Computed values

[PBEsol ΔSCF on r2SCAN+rVV10 geometries] a-SiO2 functionalized with OH at 4.1 groups/nm², N atom (in a molecule with no bond to the surface; bonded to 2 C; accepting an H bond from O) of intact adsorbed imidazole, adsorbate coverage of 0.69 per nm² (remark: not checked against measurements; one small patch, and a learned potential made the glass; the surface is metastable, as it has a lower form): core-level N 1s binding-energy shift (relative to N bonded to 2 C in gaseous imidazole) = 0.24 eV
[DD-PBE0] hole-induced peroxide defect in amorphous In2O3 (self-trapped holes, net charge +2), on atoms within a few Å of an O site at the VBM, initial O–In bond lengths 2.06, 2.12 and 2.35 Å (remark: a learned potential made the glass; not checked against measurements, and a related check on crystals missed; one site in one model): transition level below conduction band (+2/0) = 1.02 eV, transition level above valence band (+2/0) = 1.58 eV
[HSE06 on r2SCAN geometries] amorphous multicomponent oxide with In, Ga and Zn cations in a mole ratio of 4:1:1, O atom (bonded to 4 In; 3.96 Å from the defect) at an O vacancy holding one H (charge -1; as H on metal; the missing O was bonded to 4 In; nearest metals Ga at 1.7 Å, In at 1.7 Å, In at 1.8 Å, In at 3.2 Å and Zn at 3.6 Å) (remark: such values missed their lab check; a learned potential made the glass; it may ionize in a larger cell; metals trap two of the electrons, and in HSE06 such forms are almost never as stable as charge +1): quadrupole coupling C_Q of ¹⁷O = 1.88 MHz
[DFT (LDA)] layered hexagonal (held flat) GaN with Sc on 4.17% of the cation sites, stress-free, one quasi-random Ga46Sc2N48 cell: lattice constant a = 3.297 Å, lattice constant c = 4.645 Å
[transition-state theory on rev-vdW-DF2//r2SCAN+rVV10] (100) surface of Si0.5Ge0.5 in the 2×1 reconstruction with one H at each end of every dimer, etch step (*Ge)(*GeH)(*Si)SiH + HF(g) → (*Ge)(*GeH)SiHF + *SiH (HF breaking the Si-Si back bond), reacting Si initially bonded to H (1.49 Å), Si (2.36 Å), Ge (2.40 Å) and Ge (2.45 Å), breaking the 2.36 Å bond, cell area 1.22 nm² (remark: r2SCAN+rVV10 missed its lab check on barriers; one random arrangement of the alloy): log10 of the rate of crossing the barrier in s⁻¹ (from the gas at 1 Torr, per free site, 25 °C) = -17.1, log10 of the rate of crossing the barrier in s⁻¹ (from the gas at 1 Torr, per free site, 250 °C) = -8.4, log10 of the rate of crossing the barrier in s⁻¹ (from the gas at 1 Torr, per free site, 600 °C) = -3.6, log10 of the rate constant of crossing the barrier in s⁻¹ (from the adsorbed state, 25 °C) = -11.0, log10 of the rate constant of crossing the barrier in s⁻¹ (from the adsorbed state, 250 °C) = -1.1
[rev-vdW-DF2//r2SCAN+rVV10] amorphous Al2O3 with 7.2 OH per 100 Å² of surface, reaction [C6H6N]* + Ru(EtCp)2 → EtCp* + [C6H6N]Ru(EtCp) (Ru(EtCp)2 = bis(ethylcyclopentadienyl)ruthenium) at a full inhibitor layer of aniline (bound by aniline + OH* → C6H6N* + H2O; 4.5 per nm²), 1.11 nm² supercell (remark: not checked against measurements; a surface atom is drawn up, over an unknown barrier; an inhibitor lifts off the surface, over an unknown barrier; from a constrained structure, not a true saddle; one patch of a glass that a learned potential made; the slab has a lower form): transition-state energy (relative to the separated reactants) = 5.13 eV, activation barrier (from the adsorbed state) = 5.73 eV
[ωB97M-V//ωB97X-D3(BJ)] gas-phase dissociation AcOtBu⁺ → OtBu + CH3CO⁺, parent molecule: tert-butyl acetate (remark: not checked against measurements): dissociation energy at 0 K = 1.59 eV
[ωB97M-V with measured sublimation enthalpies and rev-vdW-DF2's formation energy of the solid] reaction 2 NiCp2(g) + Si2H6(g) → Ni2Si(s) + cyclo[CH(SiH3)CHCHCHCH](g) + 3 CpH(g) (remark: this method missed its lab check): reaction enthalpy at 298 K = -3.56 eV
[BEEF-vdW on rev-vdW-DF2 geometries] pristine (0001) facet of Co, ordered monolayer of the phosphonic acid C11H23O3P (R-PO(OH)2 → RPO3H* + ½ H2, R = undec-10-enyl), areal density 3.81 nm⁻², 1-molecule supercell (remark: this kind of calculation missed its lab check; such changes were mostly too negative): change in work function on coating = -1.14 eV
[CCSD(T)//ωB97X-D3(BJ)] electron-induced breakup of a free Be(OH) molecule into atomic beryllium, the OH⁺ cation and 2 outgoing electrons (remark: not checked against measurements): thermochemical threshold energy at 0 K = 17.42 eV
[r2SCAN-D4//ωB97X-D3(BJ)] the gas-phase dissociative electron attachment e⁻ + nOctSH → CH2CH2CH2CH2CH2CH2SH + C2H5⁻, parent molecule: 1-octanethiol (remark: not checked against measurements): thermochemical threshold energy at 0 K = 3.76 eV
[ωB97M-V//ωB97X-D3(BJ)] gas-phase protolysis Pt(MeCp)(CH3)3 + HCl → Pt(CH3)3Cl + MeCpH, MeCpH: 1-methylcyclopentadiene (remark: this method missed its lab check on activation energies; a lower saddle may exist): activation enthalpy at 298 K (from separated reactants, singlet path) = 73.0 kJ/mol
[B2GP-PLYP-D3(BJ)//ωB97X-D3(BJ)] gas-phase ion-pair formation e⁻ + Al(CH2Ph)Cl2 → AlCl2⁻ + CH2Ph⁺ + e⁻ (remark: not checked against measurements): thermochemical threshold energy at 0 K = 7.88 eV
[B2GP-PLYP-D3(BJ)//ωB97X-D3(BJ)] the gas-phase ion-pair formation e⁻ + Mo(CO)5(N2) → Mo(CO)5⁻ + N2⁺ + e⁻ (remark: not checked against measurements): thermochemical threshold energy at 0 K = 14.55 eV
[ωB97M-V/C-PCM//B3LYP-D4] aqueous oxidation of the Si-Si bond of Si(SiH3)(CH3)(OH)-SiH3 (a cluster model of silicon with carbon) by peracetic acid, microsolvated by 3 additional H2O, etchant at 1 M, multistep oxidative route, not the lowest identified (remark: this method missed its lab check): Gibbs energy barrier at 25 °C (largest rise from the reactants or any minimum reached first) = 106.5 kJ/mol
[r2SCAN+rVV10] slab model of the tetragonal Hf0.5Zr0.5O2 (112) surface (P42/nmc, free-standing, 8 cation layers), indexed using lattice parameters 3.6, 3.6 and 5.2 Å, alternating planes of hafnium and zirconium, uptake of 1 HF per 37 Å² cell on each face (remark: not checked against measurements; it may have no barrier to the lower form; only metastable): surface stress along the cell's 5.06 Å edge (positive if tensile) = -1.83 N/m, surface stress perpendicular to the cell's 5.06 Å edge (positive if tensile) = 2.68 N/m, magnitude of the shear surface stress along the cell's 5.06 Å edge = 0.68 N/m